First-principles data

r2SCAN run on trigonal K1 S2 Ti1 (P-3m1) finished: Θ_D (elastic) = 421.2 K
PBEsol run on VWCN (P3m1) (remark: doubtful) finished: phonon contribution to the basal-plane electrical resistivity at 300 K = 22.93 μΩ-cm, c-axis ρ_e-ph at 300 K = 22.49 μΩ-cm, total EPC strength λ = 0.120, electron mean free path (EMFP) at 300 K = 15.63 nm